compound  system  theory  remark  result
amorphous InGaZnO4 (cooled at 3 K/ps)  In atom (with a share of the trapped electrons; neighbours O at 2.18, 2.19, 2.30, 2.30 and 2.32 Å; nearest metal Ga at 3.15 Å; 3.68 Å from the defect) at interstitial H (charge -1; as a hydroxyl; nearest metals Ga at 2.4 Å, In at 2.5 Å, In at 2.8 Å, In at 3.2 Å and Zn at 3.3 Å)  HSE06 on r2SCAN geometries  such values missed their lab check, which had only other elements; a learned potential made the glass; it may ionize in a larger cell; metals trap two of the electrons, and in HSE06 such forms are almost never as stable as charge +1; includes a lasting rearrangement of the glass  quadrupole coupling C_Q of ¹¹⁵In 112 MHz; field-gradient asymmetry η 0.25
a-InGaZnO (In:Ga:Zn = 3:1:1)  In atom (bonded to 5 O; 2.97 Å from the defect) at an O vacancy holding one H (charge +1; as H on metal; the missing O was bonded to 1 In and 3 Zn; nearest metals Zn at 2.0 Å, Zn at 2.1 Å, Zn at 2.4 Å, In at 2.5 Å and In at 3.0 Å)  r2SCAN  such values missed their lab check, which had only other elements; a learned potential made the glass  quadrupole coupling C_Q of ¹¹⁵In -173 MHz; field-gradient asymmetry η 0.57
amorphous In-Ga mixed oxide with a molar In-to-Ga ratio of 3:1  In atom (bonded to 5 O at 2.15 to 2.30 Å), defect-free, melt-quenched sample 3  HSE06 on r2SCAN geometries  such values missed their lab check, which had only other elements; a learned potential made the glass  quadrupole coupling C_Q of ¹¹⁵In 257 MHz
amorphous In-Zn mixed oxide with a molar In-to-Zn ratio of 1:1  In atom (bonded to 6 O at 2.15 to 2.28 Å), defect-free, melt-quenched sample 1  HSE06 on r2SCAN geometries  such values missed their lab check, which had only other elements; a learned potential made the glass  quadrupole coupling C_Q of ¹¹⁵In 97 MHz
non-crystalline In2O3  In atom (bonded to 5 O; 2.94 Å from the defect) at an O vacancy (charge +2; the missing O was bonded to 3 In; nearest metals In at 2.5 Å, In at 2.7 Å, In at 2.8 Å, In at 2.9 Å and In at 3.6 Å)  LAK on r2SCAN geometries  such values missed their lab check, which had only other elements; a learned potential made the glass  quadrupole coupling C_Q of ¹¹⁵In 188 MHz